Within RPBE ΔSCF on r2SCAN+rVV10 geometries, a surface Co atom (bonded to 7 Si, and to Ti of the adsorbate; 0.5 Å below the adsorbate-free surface's top heavy atom) beside intact adsorbed TiF4 on Si-terminated bare CoSi$_{2}$(111) surface (outermost trilayer Si-Co-Si) (0.91 nm⁻² coverage) (remark: its lab check passed, but had no case like this) is found to have a Co 2p3/2 core-level shift with respect to the substrate line of 0.19 eV. A surface Co atom (bonded to 9 Co, and to W of the adsorbate; 0.1 Å above the adsorbate-free surface's top heavy atom) beside reacted W(CO)6 (split into C5O5W (on Co) and CO (on Co)) on bare Co(0001) (coverage 1.19 per nm²) was studied in PBEsol ΔSCF on r2SCAN+rVV10 geometries (remark: its lab check passed, but had no case like this; other products may be lower; about the mean of a spin-split line), where its Co 2p3/2 core-level shift with respect to the substrate line equals -0.18 eV.